First-principles data

We ran HSE06 ΔSCF on r²SCAN geometries on an O atom (of a hydroxyl; neighbours In at 2.18 Å (which has 3 O), In at 2.38 Å (6 O), In at 2.42 Å (5 O); H at 0.969 Å; 0.97 Å from the defect) at interstitial H (charge -1; as a hydroxyl; nearest metals Ga at 2.6 Å, In at 2.7 Å, In at 2.7 Å, In at 2.9 Å and Zn at 3.0 Å) in low-density amorphous InGaZnO4 (5.24 g/cm³) (remark: a learned potential made the glass; metals trap two of the electrons, and in HSE06 such forms are almost never as stable as charge +1; includes a lasting rearrangement of the glass; without the cell's charged background, about 0.2 eV higher per unit of positive charge) and found that its O 1s BE shift vs. mean O BE of the defect-free film is 0.95 eV.

We ran hybrid DFT (HSE06) on the wurtzite polymorph of Al0.67Sc0.33N with P substituting for 8.33 of every 100 anions (zero stress, single Al32Sc16P4N44 SQS, monodomain state) (remark: not checked against measurements) and found that its stiffness coefficient C11 is 292 GPa, its stiffness coefficient C12 is 143 GPa, its stiffness coefficient C13 is 113 GPa, its stiffness coefficient C33 is 240 GPa and its stiffness coefficient C44 is 90 GPa.

We ran DFT (LDA) on wurtzite GaN with 33.3% Er on the cation sublattice (zero stress, single Ga32Er16N48 SQS, monodomain state) (remark: not checked against measurements) and found that its stiffness coefficient C11 is 248 GPa, its stiffness coefficient C12 is 135 GPa, its stiffness coefficient C13 is 124 GPa, its stiffness coefficient C33 is 220 GPa and its stiffness coefficient C44 is 64 GPa.

We ran r²SCAN+rVV10//rev-vdW-DF2 on the Cu(111)-mediated cleavage SiH2N(C(CH3)(NCH(CH3)2))(CH(CH3)2)_ads → iPr-amd_ads + SiH2_ads (iPr-amd: N,N'-diisopropylacetamidinate) (remark: the same calculation in rev-vdW-DF2 missed its lab check) and found that its activation energy (Ea) relative to the adsorbed reactant state is 0.64 eV.

When atomic F adsorbed on bare C54-TiSi2(001) (coverage of 0.64 × 10¹⁴ cm⁻²) is calculated with optB88-vdW (remark: the thin slab distorts; the surface is metastable, as it has a lower form), the shortest F_ads–Ti_surf bond distance is 1.82 angstrom.

When an In atom (neighbours O at 2.01, 2.08, 2.18, 2.23 and 2.24 Å; nearest metal Zn at 2.93 Å; 5.02 Å from the defect) at an O vacancy (charge +1; the missing O was bonded to 1 In, 1 Ga and 2 Zn; nearest metals Zn at 1.8 Å, Zn at 1.8 Å, In at 2.6 Å, Ga at 2.9 Å and Zn at 3.5 Å) in amorphous In-Ga-Zn oxide (In:Ga:Zn = 5:1:6) is calculated with DFT (r2SCAN) (remark: not checked against measurements; a learned potential made the glass; it may ionize in a larger cell; this method's Ga and In couplings were 30 to 70% too small in two measured radicals; the isotropic part lacks core polarization; this form is never the stable one in HSE06), the A_iso(¹¹⁵In) is 86.8 MHz, the principal ¹¹⁵In hyperfine coupling constant of least magnitude is 83.9 MHz, the principal ¹¹⁵In hyperfine coupling constant of intermediate magnitude is 84.1 MHz and the strongest principal hyperfine coupling to the indium-115 nucleus is 92.6 MHz.

When the formation of RuH(SiHCl2)(CO)4 from Ru(CO)4 and SiH2Cl2 by gas-phase oxidative addition is calculated with PBE0-D3(BJ)//ωB97X-D3(BJ) (remark: the same calculation in ωB97M-V missed its lab check on transition metals' reaction enthalpies), the ΔrH(298 K) is -152.0 kJ mol⁻¹.

We ran DFT-PBEsol on Mg-doped, O-deficient anatase TiO2 (2 Mg_Ti + 2 V_O in 8 f.u.) (lowest in energy of the arrangements tried, cell shape and volume relaxed, space group P21, parent anatase cell axes with a ≤ b) (remark: the same calculation in PBEsol on the r2SCAN+rVV10 structure missed its lab check; the anatase cell is probably only metastable; the anatase cell is partly reconstructed) and found that its optical dielectric constant ε_opt (E ∥ a) is 4.85, its ε∞ (E ∥ b) is 4.84 and its c-axis electronic dielectric constant is 5.03.

When the reaction Ru(cod)(CO)3* + O* → Ru(cod)(CO)2* + CO2* on Ru(0001) (cod: 1,5-cyclooctadiene) is calculated with optB88-vdW//rev-vdW-DF2 (remark: this method puts whole depositions too far uphill; a ligand is bound by another atom than usual), the ΔrE for separately adsorbed species is 1.01 eV.

We ran DFT (r2SCAN) on tetragonal (P42/nmc) HfO2 with Sr on 6.25% of the cation sites and compensating vacancies on 3.12% of the O sites (stress-free, one quasi-random Hf30Sr2O62 cell) (remark: not checked against measurements; the tetragonal cell is distorted, and is tetragonal only on average) and found that its mean optical dielectric constant is 4.61.

We ran r²SCAN+rVV10 on a free-standing (111) film of 3 cation layers cut from cubic P-43m HfO2 (bare, held to its symmetry) (remark: not checked against measurements; keeps its phase only while its symmetry is held) and found that its ECN of cation layer 1 from the higher-vacuum-level face is 6.6, its ECN of cation layer 2 from the higher-vacuum-level face is 7.6 and its ECN of cation layer 3 from the higher-vacuum-level face is 6.6.

We ran DFT (r2SCAN) on O at an interstitial site (O_i) in Al3 Y1 [P6_3/mmc, no. 194] (remark: not checked against measurements) and found that its formation energy above that of the most favorable O site, at the Al-rich extreme where the formation energy of a native defect falls to zero is 0.00 eV, its formation energy above that of the most favorable O site, at the Y-rich extreme where the formation energy of a native defect falls to zero is 0.00 eV and its ΔEf relative to the most stable O site (midpoint chemical potentials) is 0.00 eV.

We ran DD-r²SCAN on a P-for-Si substitution (P_Si) in β-silicon nitride (spin magnetic moments of 0 and 1 μB in charge states -1 and -2, respectively) (remark: it has rearranged away from the named sites; one charge is never the lowest (negative U); from an extrapolated curve; such barriers missed their lab check, and real ones can be far lower) and found that its classical activation energy for electron capture at charge -1, from the CC diagram is 0.09 eV, its Marcus-theory energy barrier to electron capture, initial charge -1 is 0.09 eV and its hole capture barrier from Marcus theory (initial charge state -2) is 1.76 eV.

We ran rev-vdW-DF2 on *COH → *OH + *C on β-Mo2N(001) (Mo/N-terminated) and found that its r(C···O) of the scissile bond in the transition structure is 1.75 angstrom, its imaginary frequency of the transition state (magnitude, rigid slab) is 335 cm⁻¹, its net Bader charge of the adsorbate at the transition state is -1.23 e and its zero-point vibrational energy correction to the forward reaction barrier is -0.03 eV.

We ran HSE06 on r²SCAN geometries on a Ga atom (bonded to 4 O; 3.61 Å from the defect) at interstitial H (charge -1; as H on metal; nearest metals In at 1.7 Å, In at 3.1 Å, In at 3.3 Å, Ga at 3.6 Å and Zn at 3.7 Å) in amorphous multicomponent oxide with In, Ga and Zn cations in a mole ratio of 3:1:2 (remark: such values missed their lab check; a learned potential made the glass; usually not the lowest form at this charge) and found that its NQCC C_Q for Ga-71 is -10.6 MHz.

When the reaction SiPh(OMe)3 → C9H13O3Si* + H* (by C-H scission, with the H going to the surface's N; SiPh(OMe)3 = trimethoxy(phenyl)silane) on bare TiN(100) slab (supercell area of 1.16 nm²) is calculated with r²SCAN+rVV10, the interatomic distance across the newly formed H–N bond in the relaxed product is 1.04 angstrom.